compound; symmetry; system; method; remark; dissociative adsorption energy of N2 with fragments on neighboring sites, relaxed and evaluated with a machine-learned potential [eV]
(010)-oriented MAB phase Mo2AlB2 surface; -; -; PET-MAD, on structures that it relaxed and DFT didn't; on (010), nearest to Al; -1.29
LaMgGa; P-62m; (11-21) surface; PET-MAD, on structures that it relaxed and DFT didn't; on the LaGa side of (11−21), nearest to Ga and Mg; -3.09
(101)-oriented TiMoRu2As2 surface; P21/m, #11; -; PET-MAD, on structures that it relaxed and DFT didn't; on (101), nearest to Ti; -1.80
(012)-oriented HfCoP surface; Pnma, #62; -; PET-MAD, on structures that it relaxed and DFT didn't; on (012), nearest to Co; -3.56